Computed values

formula; symmetry; system; method; remark; formation energy [eV]
Ba4Ga3Ge; Pmm2; neutral Ba vacancy (next to 8 Ba, 3 Ga and 4 Ge), 32-atom cell, from the pure elements; HSE06; doubtful: it includes the strain energy of another functional's geometry; 2.01
Pt-Au compound Pt2Au13; P-1; neutral vacant Au site (site 4 of 7), Au-rich case, periodic cell with 30 atoms; r2SCAN; -; 0.58
Zn2PBr; I-42d; neutral Br antisite on the P site, 32-atom supercell, referenced to the pure elements; HSE06; doubtful: it includes the strain energy of another functional's geometry; 3.33
BaSr2AlO; Pmmm; neutral Sr vacancy, 30-atom cell, from the pure elements; r2SCAN; -; 1.23
ordered ZrIn0.5Al0.5; P4/mmm; neutral Al antisite on the In site, 32-atom supercell, referenced to the pure elements; r2SCAN+D3(BJ); -; 0.12
SnGe9Si2; P-4m2; neutral Ge antisite on the Sn site, 48-atom supercell, referenced to the pure elements; HSE06; doubtful: it includes the strain energy of another functional's geometry; -0.28
Hf3TaSe8; -; neutral Ta-on-Hf antisite (site 2 of 2) in a sheet, 36-atom cell, from the pure elements; HSE06; doubtful: it includes the strain energy of another functional's geometry; 1.89
palladium monotelluride; R-3m; neutral vacant Te site, Te-rich case, periodic cell with 28 atoms; mBEEF; doubtful: it includes the strain energy of another functional's geometry; 1.29